Simulation summary

## C3HfNb2(10-10) (space group P-3m1), 11.0 Å thick film
HSE06 hybrid DFT results
remark: doubtful
work function Φ: 4.21 eV

## CrMoV2(110) (space group Fm-3m), 10.5 Å thick film
DFT-LDA results
work function Φ: 4.90 eV